The band of the Si-O stretch of OH bonded to Si (mixed with the bend of OH bonded to Si; the lower in wavenumber of 2 such; 2 modes per cell) at the reacting site after the step O-H* + SiMe3(OEt) → O-SiMe2(OEt)* + CH4 on α-cristobalite SiO$_2$(101) with a single-silanol density of 4.9 nm⁻² (1.6 nm² supercell) was studied in r²SCAN+rVV10 (remark: such values missed their lab check in r2SCAN+rVV10; the product may have lower forms), where its harmonic wavenumber of the band's lowest mode equals 909 cm-1 and its harmonic wavenumber of the band's highest mode equals 932 cm-1.